Calculated properties

With HSE, we obtain for HfTe3O8 in Ia-3, no. 206 a theoretical band-gap energy of 5.31 eV.

Calculations on ordered Sr0.25Ca0.75Se in Cmmm, no. 65 with r2SCAN+rVV10 yield an enthalpy of formation of -2.34 eV per atom.

Calculations on W6Re2PtC7 in P-6m2, no. 187 with r²SCAN yield a total magnetic moment per atom of 0.00 μ_B/atom.

With r2SCAN+rVV10, we obtain for the (113) surface of Zn23SnTe24 in P-4m2, no. 115 a surface energy of 0.38 J/m2.

With r²SCAN, we obtain for the (010) surface of WSi3 in Cmcm, no. 63 an E_vac − E_F of 5.26 eV.

With GW (G0W0@r2SCAN), we obtain for 2H-BaNiO3 in P6_3/mmc, no. 194 (start: r²SCAN) a theoretical band-gap energy of 2.91 eV.

With r²SCAN, we obtain for Sr2MgHfO5 in Ima2 an enthalpy of formation of -3.29 eV per atom.

Calculations on the (011) surface of LuAgI4 in P2/c, no. 13 with r²SCAN yield a surface energy of 0.08 J/m2.

Calculations on Lu6Zr21C26 in R-3m with r²SCAN yield a largest local moment of 0.02 μB, a μ_0M_s of 0.01 T and a modulus of the electron spin polarization P(E_F) of 19 %.

With GGA-PBEsol, we obtain for Hf2Zr2N5H in C2, no. 5 a bulk modulus of 221 GPa.

Calculations on Be2In3Al2Si2N9 in P1 (no spin) with r²SCAN yield a calculated density of 5.12 g cm⁻³ and an energy of cohesion of 5.09 eV per atom.

Calculations on Cu2ZnSiSe3S in Cm with r²SCAN yield a total magnetic moment per atom of 0.00 μ_B/atom.